DFT results

compound & space group & functional & net spin moment (with spin-orbit coupling) [μB per formula unit] \\
\hline
Bi$_4$Mg(P$_2$O$_7$)$_4$ & P1, #1 & r2SCAN & 1.19 \\